Computed values

- AlN(10-10) (clean surface), surface N atom (bonded to 3 Al, and to Si of the adsorbate; 0.1 Å above the adsorbate-free surface's top heavy atom) beside reacted SiF4 (split into F3Si (on Al and N) and F (on Al)), areal coverage of 1.08 per square nanometer: r2SCAN+rVV10 (remark: other products may be lower) smallest bonded N–Al distance 1.94 angstrom, maximum bond distance r_max(N–Al) 1.96 angstrom, nitrogen–silicon bond distance to the adsorbate 1.68 angstrom